Calculated properties

Calculations on W in an interstitial position (W_i) in monoclinic HfO2 (space group P2_1/c) (net spin 0 μB at charge +6 and 1 μB at charge +5) with HISS (remark: an unsure charge correction; the host also self-traps holes; such barriers missed their lab check, and real ones can be far lower) yield a classical capture barrier from the configuration-coordinate curves (hole capture at charge +5) of 0.02 eV and a Marcus capture barrier (hole capture at charge +5) of 0.02 eV.